Simulation summary

With DFT-r2SCAN, we obtain for orthorhombic Ge8 Mn11 (space group Pnma) a mean Bader effective charge QB of Mn of 0.50 e and a mean Bader effective charge QB of Ge of -0.69 e.
With DFT-r2SCAN, we obtain for hexagonal Mg14 Nb1 Zn1 (space group P-6m2) a magnetization M of 0.00 Bohr magnetons per atom.